crystal, system, theory, remark, result
"In-Ga-Zn oxide (amorphous, 2:1:3 metal atomic ratio)", "Ga atom (with a share of the trapped electrons; neighbours O at 1.88, 2.00, 2.08 and 2.13 Å; nearest metal In at 2.86 Å; 1.88 Å from the defect) at an O vacancy holding one H (charge -1; as H on metal; the missing O was bonded to 2 In and 1 Ga; nearest metals In at 1.9 Å, Ga at 1.9 Å, In at 2.4 Å, Zn at 2.6 Å and Zn at 3.3 Å)", LAK ΔSCF on r²SCAN geometries, "not checked against measurements; a learned potential made the glass; it may ionize in a larger cell; metals trap two of the electrons, and in HSE06 such forms are almost never as stable as charge +1; without the cell's charged background, about 0.2 eV higher per unit of positive charge", Ga 2p core-level shift (CLS) from the mean Ga binding energy in the pristine film -0.62 eV
"initially bare CoSi2(111), ending in a Si-Co-Si trilayer, after adsorbing 12.8 Br per nm²", 1.10 nm² cell, r²SCAN+rVV10, "a rebuilt layer, which a real surface needn't reach; from a provisional projection", "⟨ICOHP⟩ of Br–Si bonds, added Br bound to 1 Si -6.27 eV; average Br–Si ICOBI of added Br atoms coordinated to 1 Si 0.89"
a Si vacancy near the interface of Si3N4 on Si(111), "7.0 Å into the Si from interface 1, at a site bonded to 4 Si", DFT-HSE06, one site in one model, "total spin moment in charge state -1 1 μB; minimum silicon–silicon separation across the vacancy in the -1 charge state 2.92 Å; Hirshfeld spin on the main spin-bearing atom, Si, q = -1 0.24 μB"
gaseous Ru(C2H4), name: (ethylene)ruthenium, G0W0@ωB97X-D3(BJ)//ωB97X-D3(BJ), not checked against measurements, "ionisation energy of occupied level 7, counted from the highest, degenerate levels grouped 8.8 eV; ionisation energy of occupied level 8, counted from the highest, degenerate levels grouped 10.0 eV; ionisation energy of occupied level 9, counted from the highest, degenerate levels grouped 10.1 eV; ionisation energy of occupied level 10, counted from the highest, degenerate levels grouped 12.3 eV; ionisation energy of occupied level 11, counted from the highest, degenerate levels grouped 14.0 eV; ionisation energy of occupied level 12, counted from the highest, degenerate levels grouped 15.2 eV"
the reaction Si3H8* → SiH3SiH2* + SiH3* on Ni/Si-terminated NiSi(111) precovered with 1.9 acac per nm², "1.54 nm² cell, acac: acetylacetonate", harmonic transition-state theory on r²SCAN+rVV10//rev-vdW-DF2, "the same calculation in rev-vdW-DF2 missed its lab check on clean surfaces' barriers; the surface itself rearranges; only an estimate, as no saddle converged", "log₁₀(k_−1/s⁻¹), reverse step, per site with θ = 1 for each reacting adsorbate, T = 300 °C -4.8; log10 of the reactive sticking coefficient at 300 °C, neglecting site blocking by the layer -6.2"
dissociation of adsorbed Ir(acac)(CO)2 into adsorbed Ir(acac)(CO) and CO on Ir(211) holding 2.2 B adatoms per nm², "1.82 nm² cell, acac: acetylacetonate", harmonic transition-state theory on optB88-vdW//rev-vdW-DF2, "the same calculation in rev-vdW-DF2 missed its lab check on clean surfaces' barriers; may be too fast, as any rise to the separated fragments isn't counted", "log10 kf(200 °C) in s⁻¹ 10.6; log10 kf(300 °C) in s⁻¹ 11.0; log10 kf(400 °C) in s⁻¹ 11.2; log10 γ at 300 °C, γ = reaction probability per gas-surface collision 0.0"
amorphous In-Zn mixed oxide with a molar In-to-Zn ratio of 1:2, "O atom (bonded to 1 In and 3 Zn; 3.23 Å from the defect) at an O vacancy holding one H (charge -1; as H on metal; the missing O was bonded to 4 Zn; nearest metals Zn at 1.7 Å, Zn at 1.7 Å, Zn at 1.9 Å, Zn at 2.3 Å and Zn at 3.2 Å)", HSE06 on r²SCAN geometries, "such values missed their lab check; a learned potential made the glass; it may ionize in a larger cell; metals trap two of the electrons, and in HSE06 such forms are almost never as stable as charge +1", C_Q (e²qQ/h) of ¹⁷O 3.59 MHz
clean (111) surface of copper, "band of the bend of CH bonded to two C (mixed with the bend of CH bonded to two C and Ru; bend of CH bonded to two C and Cu; one mode per cell) at the reacting site after the step RuCp2 → Ru(C5H5)* + C5H5*, slab model with a cell area of 0.9 nm²", DFT-PBEsol, not checked against measurements; the product may have lower forms, "infrared intensity I⊥ (per cell, field perpendicular to the surface plane) 0.3 km/mol"
reaction Sc(cyclo[CCHCHCHCH])(Me-amd)(Cp)* → Sc(Me-amd)(Cp)* + cyclo[CCHCHCHCH]* on Sc/Si-terminated ScSi(010) (axes c < a < b), "Me-amd: N,N'-dimethylacetamidinate", harmonic transition-state theory on r²SCAN+rVV10//rev-vdW-DF2, "the same calculation in rev-vdW-DF2 missed its lab check on barriers; an adsorbate's ring lies on the surface, and has nearly left its metal; the saddle is mainly another motion than the bond's breaking", log10 kf(200 °C) in s⁻¹ 10.1; log10 kf(300 °C) in s⁻¹ 10.6; log10 kf(400 °C) in s⁻¹ 11.0
gas-phase reaction TiI(OMe)3 → Ti(OMe)3 + I, -, a collision-limit estimate on CCSD(T)//PBE0-D3(BJ), not checked against measurements, log10 of the upper limit to the high-pressure-limit rate constant (s⁻¹) at 200 °C -13.4; log10 of the upper limit to the high-pressure-limit rate constant (s⁻¹) at 300 °C -8.0; log10 of the upper limit to the high-pressure-limit rate constant (s⁻¹) at 400 °C -4.2
the reaction CH2CHCH* → CHCHCH* + H* on Al-terminated NiAl(100), -, harmonic transition-state theory on optB88-vdW//rev-vdW-DF2, the same calculation in rev-vdW-DF2 missed its lab check on barriers, "log10 kf(200 °C) in s⁻¹ 5.5; log10 kf(300 °C) in s⁻¹ 6.9; log10 kf(400 °C) in s⁻¹ 7.9; log₁₀(k_−1/s⁻¹), reverse step, per site with θ = 1 for each reacting adsorbate, T = 300 °C -0.4"
polar orthorhombic (Pca21) ZrO2 with Sr on 3.12% of the cation sites and Nb on 6.25% of the cation sites, "stress-free, one quasi-random Zr29Nb2SrO64 cell, uniform polarization reversal with oxygen crossing the cation planes, through Pbcm", HSE06 on r²SCAN+rVV10 geometries, not checked against measurements, ferroelectric switching barrier 151.7 meV per formula unit